Relaxed structures from a DFT study of InMe3 adsorbed on hydroxylated monoclinic ZrO2(001), with 7.5 bridging OH per nm²

They can include metastable forms and reference structures, such as a clean host or a free molecule. Learned potentials proposed many of the starting structures, and made any amorphous part.

A slab (C3H25InO72Zr32), relaxed in r2SCAN+rVV10 with the first 36 atoms held:
133
Lattice="10.2553 0 0 0 10.4642 0 0 0 33" pbc="T T F"
H 3.344 1.965 5.001
H 8.471 1.965 5.001
H 3.344 7.197 5
H 8.47 7.197 5.002
O 3.894 1.322 5.456
O 9.021 1.323 5.457
O 3.893 6.554 5.456
O 9.021 6.554 5.457
H 0.603 0.282 5.557
H 5.73 0.278 5.562
H 0.602 5.511 5.561
H 5.73 5.51 5.561
O 4.349 3.903 5.783
O 9.478 3.904 5.783
O 4.349 9.136 5.783
O 9.477 9.136 5.783
O 1.222 0.825 6.076
O 6.349 0.824 6.078
O 1.222 6.057 6.077
O 6.349 6.056 6.077
Zr 3.026 5.014 6.702
Zr 8.153 5.014 6.702
Zr 3.026 10.246 6.702
Zr 8.154 10.246 6.702
Zr 5.121 2.435 6.93
Zr 10.249 2.435 6.93
Zr 5.122 7.667 6.93
Zr 10.249 7.667 6.93
O 1.74 3.493 7.247
O 6.868 3.492 7.246
O 1.74 8.725 7.247
O 6.868 8.724 7.247
O 3.649 1.244 8.036
O 8.777 1.244 8.037
O 3.649 6.476 8.036
O 8.777 6.476 8.037
O 4.068 3.925 8.341
O 9.198 3.925 8.338
O 4.07 9.156 8.336
O 9.196 9.156 8.338
O 0.86 1.64 8.844
O 5.989 1.64 8.845
O 0.861 6.872 8.847
O 5.986 6.873 8.847
Zr 2.494 2.802 9.241
Zr 7.625 2.801 9.24
Zr 2.499 8.031 9.24
Zr 7.624 8.032 9.24
Zr 4.76 0.222 9.672
Zr 9.884 0.223 9.674
Zr 4.758 5.455 9.679
Zr 9.889 5.455 9.677
O 1.316 4.287 9.997
O 6.442 4.287 9.988
O 1.312 9.514 9.989
O 6.441 9.515 9.991
O 3.188 1.336 10.624
O 8.315 1.337 10.628
O 3.183 6.568 10.64
O 8.317 6.57 10.63
O 3.659 3.881 10.927
O 8.791 3.877 10.92
O 3.661 9.105 10.914
O 8.785 9.111 10.922
O 0.404 0.925 11.558
O 5.526 0.923 11.566
O 0.4 6.156 11.576
O 5.527 6.154 11.569
Zr 2.094 4.996 11.887
Zr 7.223 4.991 11.874
Zr 2.097 10.23 11.862
Zr 7.216 10.221 11.877
Zr 4.355 2.429 12.309
Zr 9.478 2.419 12.31
Zr 4.347 7.65 12.318
Zr 9.462 7.652 12.314
O 0.9 3.532 12.673
O 6.018 3.546 12.669
O 0.872 8.792 12.684
O 5.999 8.779 12.683
O 2.773 1.302 13.215
O 7.899 1.292 13.22
O 7.883 6.524 13.224
O 2.759 6.536 13.258
O 3.231 4.006 13.523
O 8.35 3.978 13.501
O 3.215 9.22 13.482
O 8.333 9.209 13.504
O 10.218 1.743 14.316
O 5.076 1.779 14.312
O 5.061 6.994 14.339
O 10.185 7.013 14.321
Zr 1.725 2.768 14.603
Zr 6.854 2.781 14.602
Zr 1.697 8.034 14.581
Zr 6.838 8.02 14.628
Zr 3.826 0.216 14.831
Zr 8.926 0.216 14.861
Zr 3.796 5.46 14.9
Zr 8.918 5.459 14.86
O 0.486 4.395 15.363
O 5.625 4.409 15.379
O 0.507 9.673 15.431
O 5.681 9.712 15.38
O 2.48 1.294 15.785
O 7.597 1.327 15.787
O 2.322 6.496 15.81
O 7.608 6.576 15.792
H 1.149 10.316 15.796
H 1.075 4.962 15.895
H 6.292 10.299 15.866
H 6.196 4.921 15.978
O 3.022 9.057 15.957
O 2.936 3.883 16.089
O 8.053 3.91 16.083
O 8.094 9.132 16.087
H 3.459 3.248 16.586
H 8.582 3.293 16.596
H 8.614 8.485 16.569
H 2.861 8.983 16.908
H 5.104 6.585 17.191
H 4.884 5.012 18
C 4.619 6.07 18.031
H 10.179 5.396 18.136
In 2.466 6.477 18.098
H 1.081 8.948 18.144
H 1.089 4.058 18.192
C 0.875 5.061 18.56
C 1.901 8.52 18.727
H 2.709 9.256 18.786
H 5.087 6.497 18.921
H 0.738 5.012 19.642
H 1.529 8.401 19.748

A slab (C3H25InO72Zr32), relaxed in r2SCAN+rVV10 with the first 36 atoms held:
133
Lattice="10.2553 0 0 0 10.4642 0 0 0 33" pbc="T T F"
H 3.344 1.965 5.001
H 8.471 1.965 5.001
H 3.344 7.197 5
H 8.47 7.197 5.002
O 3.894 1.322 5.456
O 9.021 1.323 5.457
O 3.893 6.554 5.456
O 9.021 6.554 5.457
H 0.603 0.282 5.557
H 5.73 0.278 5.562
H 0.602 5.511 5.561
H 5.73 5.51 5.561
O 4.349 3.903 5.783
O 9.478 3.904 5.783
O 4.349 9.136 5.783
O 9.477 9.136 5.783
O 1.222 0.825 6.076
O 6.349 0.824 6.078
O 1.222 6.057 6.077
O 6.349 6.056 6.077
Zr 3.026 5.014 6.702
Zr 8.153 5.014 6.702
Zr 3.026 10.246 6.702
Zr 8.154 10.246 6.702
Zr 5.121 2.435 6.93
Zr 10.249 2.435 6.93
Zr 5.122 7.667 6.93
Zr 10.249 7.667 6.93
O 1.74 3.493 7.247
O 6.868 3.492 7.246
O 1.74 8.725 7.247
O 6.868 8.724 7.247
O 3.649 1.244 8.036
O 8.777 1.244 8.037
O 3.649 6.476 8.036
O 8.777 6.476 8.037
O 4.071 3.925 8.338
O 9.195 3.925 8.34
O 4.069 9.156 8.338
O 9.197 9.156 8.336
O 0.861 1.639 8.844
O 5.987 1.641 8.845
O 0.859 6.873 8.847
O 5.988 6.872 8.847
Zr 2.497 2.801 9.24
Zr 7.622 2.802 9.241
Zr 2.496 8.032 9.239
Zr 7.626 8.031 9.24
Zr 4.756 0.223 9.674
Zr 9.887 0.222 9.672
Zr 4.761 5.455 9.677
Zr 9.886 5.455 9.679
O 1.314 4.286 9.988
O 6.444 4.288 9.996
O 1.313 9.515 9.992
O 6.44 9.514 9.989
O 3.187 1.337 10.628
O 8.315 1.336 10.624
O 3.189 6.57 10.629
O 8.31 6.568 10.64
O 3.664 3.877 10.92
O 8.786 3.881 10.927
O 3.657 9.111 10.922
O 8.788 9.106 10.915
O 0.398 0.923 11.566
O 5.53 0.924 11.559
O 0.399 6.154 11.568
O 5.527 6.155 11.576
Zr 2.095 4.991 11.874
Zr 7.221 4.996 11.887
Zr 2.088 10.221 11.877
Zr 7.224 10.23 11.863
Zr 4.35 2.419 12.31
Zr 9.482 2.429 12.31
Zr 4.334 7.652 12.313
Zr 9.474 7.65 12.318
O 0.889 3.547 12.67
O 6.029 3.53 12.672
O 0.871 8.779 12.683
O 6 8.79 12.682
O 2.77 1.292 13.22
O 7.9 1.302 13.216
O 2.755 6.524 13.223
O 7.886 6.537 13.258
O 3.221 3.978 13.5
O 8.358 4.007 13.523
O 3.205 9.209 13.504
O 8.342 9.22 13.482
O 5.089 1.744 14.317
O 10.203 1.779 14.313
O 5.056 7.013 14.32
O 10.188 6.994 14.339
Zr 1.726 2.781 14.603
Zr 6.852 2.768 14.604
Zr 1.71 8.02 14.628
Zr 6.823 8.033 14.58
Zr 8.953 0.216 14.832
Zr 3.798 0.216 14.861
Zr 3.79 5.459 14.859
Zr 8.923 5.46 14.9
O 0.497 4.41 15.381
O 5.615 4.397 15.361
O 0.553 9.712 15.38
O 5.634 9.674 15.428
O 2.468 1.326 15.787
O 7.606 1.293 15.785
O 7.444 6.491 15.808
O 2.479 6.575 15.792
H 6.276 10.318 15.793
H 6.206 4.973 15.881
H 1.163 10.298 15.867
H 1.07 4.926 15.976
O 8.148 9.054 15.958
O 2.928 3.91 16.082
O 8.066 3.881 16.088
O 2.966 9.132 16.086
H 8.59 3.247 16.584
H 3.456 3.293 16.595
H 3.485 8.485 16.57
H 7.98 8.983 16.907
H 10.211 6.614 17.175
H 10.02 5.046 18.002
C 9.74 6.1 18.024
In 7.581 6.473 18.097
H 6.15 8.914 18.098
H 6.249 4.03 18.192
H 5.058 5.347 18.154
C 6.02 5.027 18.568
C 6.964 8.507 18.705
H 7.753 9.262 18.78
H 10.208 6.543 18.906
H 5.895 4.971 19.651
H 6.567 8.386 19.716

A slab (C3H25InO72Zr32), relaxed in r2SCAN+rVV10 with the first 36 atoms held:
133
Lattice="10.2553 0 0 0 10.4642 0 0 0 33" pbc="T T F"
H 3.344 1.965 5.001
H 8.471 1.965 5.001
H 3.344 7.197 5
H 8.47 7.197 5.002
O 3.894 1.322 5.456
O 9.021 1.323 5.457
O 3.893 6.554 5.456
O 9.021 6.554 5.457
H 0.603 0.282 5.557
H 5.73 0.278 5.562
H 0.602 5.511 5.561
H 5.73 5.51 5.561
O 4.349 3.903 5.783
O 9.478 3.904 5.783
O 4.349 9.136 5.783
O 9.477 9.136 5.783
O 1.222 0.825 6.076
O 6.349 0.824 6.078
O 1.222 6.057 6.077
O 6.349 6.056 6.077
Zr 3.026 5.014 6.702
Zr 8.153 5.014 6.702
Zr 3.026 10.246 6.702
Zr 8.154 10.246 6.702
Zr 5.121 2.435 6.93
Zr 10.249 2.435 6.93
Zr 5.122 7.667 6.93
Zr 10.249 7.667 6.93
O 1.74 3.493 7.247
O 6.868 3.492 7.246
O 1.74 8.725 7.247
O 6.868 8.724 7.247
O 3.649 1.244 8.036
O 8.777 1.244 8.037
O 3.649 6.476 8.036
O 8.777 6.476 8.037
O 4.071 3.926 8.337
O 9.196 3.925 8.338
O 4.069 9.156 8.337
O 9.197 9.157 8.338
O 0.859 1.641 8.848
O 5.988 1.64 8.845
O 0.859 6.874 8.848
O 5.987 6.873 8.848
Zr 2.498 2.801 9.239
Zr 7.623 2.801 9.241
Zr 2.497 8.032 9.241
Zr 7.625 8.031 9.24
Zr 4.76 0.221 9.673
Zr 9.886 0.223 9.676
Zr 4.758 5.455 9.678
Zr 9.885 5.454 9.676
O 1.316 4.288 9.989
O 6.442 4.288 9.992
O 1.314 9.516 9.992
O 6.441 9.512 9.993
O 3.187 1.333 10.625
O 8.315 1.337 10.628
O 3.184 6.569 10.635
O 8.314 6.569 10.631
O 3.66 3.876 10.915
O 8.788 3.88 10.921
O 3.661 9.11 10.92
O 8.79 9.107 10.921
O 0.395 0.916 11.573
O 5.53 0.921 11.561
O 0.397 6.151 11.572
O 5.522 6.156 11.58
Zr 2.094 4.995 11.871
Zr 7.221 4.994 11.88
Zr 2.093 10.227 11.872
Zr 7.222 10.223 11.876
Zr 4.356 2.42 12.304
Zr 9.473 2.425 12.313
Zr 4.348 7.664 12.32
Zr 9.47 7.651 12.314
O 0.896 3.539 12.668
O 6.016 3.541 12.672
O 0.89 8.762 12.681
O 6.002 8.79 12.692
O 2.774 1.305 13.215
O 7.891 1.295 13.221
O 2.763 6.532 13.248
O 7.895 6.53 13.228
O 3.235 3.989 13.488
O 8.345 3.985 13.503
O 3.208 9.229 13.496
O 8.34 9.213 13.498
O 5.073 1.766 14.326
O 10.188 1.784 14.32
O 5.054 7.025 14.341
O 10.207 6.992 14.34
Zr 1.721 2.764 14.594
Zr 6.847 2.78 14.617
Zr 1.71 8.022 14.602
Zr 6.845 8.023 14.628
Zr 3.838 5.428 14.832
Zr 3.8 0.224 14.864
Zr 8.931 0.221 14.852
Zr 8.922 5.45 14.87
O 0.539 9.703 15.343
O 0.501 4.419 15.405
O 5.689 4.488 15.353
O 5.639 9.671 15.437
H 1.145 5.079 15.733
H 1.166 10.347 15.749
O 2.377 1.245 15.758
O 7.597 1.321 15.788
H 6.301 5.11 15.801
O 2.423 6.472 15.824
O 7.549 6.532 15.784
H 6.258 10.248 15.923
O 3.038 3.82 15.971
O 2.974 9.075 16.039
O 8.095 3.888 16.083
O 8.112 9.117 16.063
H 8.631 3.246 16.554
H 3.525 8.531 16.612
H 8.612 8.54 16.652
H 2.872 3.774 16.919
H 9.764 6.956 17.508
H 0.331 8.545 17.553
H 4.834 7.262 17.714
C 0.239 7.575 18.043
In 2.163 6.54 18.124
H 1.231 3.885 18.214
C 4.112 7.463 18.515
H 4.066 8.544 18.668
H 2.906 3.895 18.836
C 1.966 4.454 18.79
H 10.1 7.73 19.049
H 4.534 7.021 19.419
H 1.591 4.496 19.816

A slab (C3H25InO72Zr32), relaxed in r2SCAN+rVV10 with the first 36 atoms held:
133
Lattice="10.2553 0 0 0 10.4642 0 0 0 33" pbc="T T F"
H 3.344 1.965 5.001
H 8.471 1.965 5.001
H 3.344 7.197 5
H 8.47 7.197 5.002
O 3.894 1.322 5.456
O 9.021 1.323 5.457
O 3.893 6.554 5.456
O 9.021 6.554 5.457
H 0.603 0.282 5.557
H 5.73 0.278 5.562
H 0.602 5.511 5.561
H 5.73 5.51 5.561
O 4.349 3.903 5.783
O 9.478 3.904 5.783
O 4.349 9.136 5.783
O 9.477 9.136 5.783
O 1.222 0.825 6.076
O 6.349 0.824 6.078
O 1.222 6.057 6.077
O 6.349 6.056 6.077
Zr 3.026 5.014 6.702
Zr 8.153 5.014 6.702
Zr 3.026 10.246 6.702
Zr 8.154 10.246 6.702
Zr 5.121 2.435 6.93
Zr 10.249 2.435 6.93
Zr 5.122 7.667 6.93
Zr 10.249 7.667 6.93
O 1.74 3.493 7.247
O 6.868 3.492 7.246
O 1.74 8.725 7.247
O 6.868 8.724 7.247
O 3.649 1.244 8.036
O 8.777 1.244 8.037
O 3.649 6.476 8.036
O 8.777 6.476 8.037
O 4.071 3.926 8.337
O 9.196 3.925 8.338
O 4.069 9.156 8.337
O 9.197 9.157 8.338
O 0.859 1.641 8.848
O 5.988 1.64 8.845
O 0.859 6.874 8.848
O 5.987 6.873 8.848
Zr 2.498 2.801 9.239
Zr 7.623 2.801 9.241
Zr 2.496 8.032 9.241
Zr 7.625 8.031 9.24
Zr 4.76 0.221 9.673
Zr 9.886 0.223 9.676
Zr 4.758 5.455 9.678
Zr 9.885 5.454 9.676
O 1.316 4.288 9.989
O 6.442 4.288 9.992
O 1.313 9.516 9.993
O 6.441 9.512 9.993
O 3.187 1.333 10.625
O 8.315 1.337 10.628
O 3.184 6.569 10.635
O 8.314 6.569 10.631
O 3.66 3.876 10.914
O 8.788 3.88 10.921
O 3.661 9.109 10.92
O 8.79 9.107 10.921
O 0.395 0.916 11.573
O 5.53 0.92 11.561
O 0.397 6.151 11.572
O 5.521 6.155 11.58
Zr 2.094 4.995 11.871
Zr 7.221 4.993 11.88
Zr 2.092 10.227 11.872
Zr 7.221 10.223 11.876
Zr 4.356 2.419 12.304
Zr 9.472 2.425 12.313
Zr 4.347 7.664 12.32
Zr 9.47 7.651 12.314
O 0.896 3.539 12.668
O 6.016 3.541 12.672
O 0.89 8.762 12.681
O 6.001 8.79 12.692
O 2.774 1.305 13.215
O 7.89 1.295 13.221
O 2.762 6.532 13.248
O 7.895 6.531 13.228
O 3.235 3.989 13.487
O 8.345 3.986 13.504
O 3.208 9.229 13.496
O 8.339 9.213 13.497
O 5.072 1.766 14.326
O 10.188 1.784 14.32
O 5.054 7.025 14.341
O 10.207 6.992 14.34
Zr 1.721 2.764 14.593
Zr 6.846 2.779 14.618
Zr 1.71 8.022 14.602
Zr 6.845 8.023 14.628
Zr 3.838 5.427 14.832
Zr 3.799 0.223 14.864
Zr 8.931 0.22 14.852
Zr 8.922 5.45 14.87
O 0.539 9.704 15.344
O 0.501 4.418 15.406
O 5.689 4.489 15.353
O 5.638 9.671 15.437
H 1.146 5.077 15.735
H 1.165 10.348 15.749
O 2.376 1.244 15.758
O 7.596 1.321 15.788
H 6.301 5.111 15.8
O 2.424 6.472 15.825
O 7.547 6.531 15.783
H 6.258 10.249 15.921
O 3.037 3.819 15.969
O 2.972 9.075 16.039
O 8.095 3.888 16.084
O 8.112 9.115 16.062
H 8.632 3.246 16.555
H 3.52 8.532 16.616
H 8.614 8.537 16.649
H 2.871 3.775 16.918
H 9.75 6.939 17.517
H 0.316 8.529 17.534
H 4.826 7.288 17.74
C 0.228 7.566 18.037
In 2.158 6.54 18.123
H 1.244 3.879 18.213
C 4.092 7.486 18.531
H 4.03 8.567 18.675
H 2.916 3.901 18.842
C 1.973 4.454 18.791
H 10.096 7.736 19.044
H 4.508 7.056 19.444
H 1.593 4.496 19.815

The free adsorbate (C3H9In), relaxed in r2SCAN+rVV10:
13
C3H9In
In 0.004 -0.004 -0.003
C 2.089 -0.478 -0.367
H 2.41 -0.025 -1.307
H 2.26 -1.552 -0.422
H 2.712 -0.061 0.425
C -0.611 2.061 0.252
H 0.242 2.733 0.336
H -1.234 2.164 1.141
H -1.212 2.37 -0.606
C -1.475 -1.586 0.113
H -2.489 -1.201 0.007
H -1.297 -2.34 -0.654
H -1.398 -2.08 1.085
